{"compound": "Zr2Nb2Ru", "space_group": "R3m, rhombohedral", "method": "revTPSS", "remark": "doubtful: it includes the strain energy of another functional's geometry", "formation energy referenced to the R-3m phases of Zr4Ru and Nb4Ru [meV atom⁻¹]": 66.29}